Calculated properties

CdCl2-type NiCl<sub>2</sub> (R-3m, no. 166); r2SCAN+U+rVV10; net magnetic moment 0.00 μB per atom
NiPd<sub>5</sub> (P4/mmm, no. 123); r2SCAN; net magnetic moment 0.45 μB per atom
ZrC<sub>2</sub>N<sub>4</sub> (Aea2, no. 41); r2SCAN+rVV10; net magnetic moment 0.00 μB per atom
PbCuO<sub>2</sub> (P-3m1, no. 164); r2SCAN+U+rVV10; net magnetic moment 0.00 μB per atom
Au<sub>2</sub>RuTe<sub>3</sub> (Pca2<sub>1</sub>, no. 29); r2SCAN+rVV10; net magnetic moment 0.00 μB per atom
LaPrAl2O6 (R32); r2SCAN (remark: 4f moments left out); net magnetic moment 0.00 μB per atom
ScAlZrSe<sub>5</sub> (C2/m, no. 12); r2SCAN+rVV10; net magnetic moment 0.00 μB per atom
V3NiSb5 (P21); r2SCAN+rVV10; net magnetic moment 0.00 μB per atom